First-principles data

| crystal | space group | method | remark | result |
|---|---|---|---|---|
| Ca₂Zn₂SiGe | P6̄m2 | r2SCAN | - | density of states N(E) averaged over approximately E_F ± 0.2 eV 0.199 states/eV per atom; G_Hill 47.06 GPa; Hill Young's modulus E_H 111.5 GPa; elastic modulus C11 162.9 GPa; elastic modulus C12 29.79 GPa; elastic modulus C13 28.77 GPa |
| InGa₂AlN₂As₂ | Pm | HISS | - | average volume per atom 17.0 Å3/atom |
| SrAgSCl | P4/nmm | r2SCAN | - | lattice parameter a 4.441 Å; lattice parameter c 9.356 Å; density 4.734 g/cc; average nearest-neighbor distance 2.797 Å; minimum first-shell coordination distance d_min of S 2.701 Å; longest center-to-vertex distance in the S coordination polyhedron 2.701 Å |
| LaGaAl | P6₃/mmc | optPBE-vdW | - | average volume per atom 24.9 Å3/atom |
| Au3Cu | Pm-3m | MS2 | doubtful: the k-mesh, or the interpolation on it, may be too coarse | density of states N(E) averaged over approximately E_F ± 0.2 eV 0.316 states/eV per atom; average Fermi velocity 8.310 10⁵ m/s |
| MgB | R3̄m | PBEsol | - | density of states N(E) averaged over approximately E_F ± 0.2 eV 0.231 states/eV per atom; average Fermi velocity 7.049 10⁵ m/s; free-carrier plasma energy averaged over all directions 5.728 eV; intraband plasma energy for polarisation parallel to the basal plane 6.179 eV; unscreened plasma frequency along c 4.699 eV; direction-averaged ρλ 13.09 10⁻¹⁶ Ω m² |
| Cu₂In₄SbPTe₄ | C222 | HSE06 | - | ΔE_f -0.37 eV atom⁻¹ |
| Ag₂AsOF₅ | Imm2 | AM05 | - | average volume per atom 17.9 Å3/atom |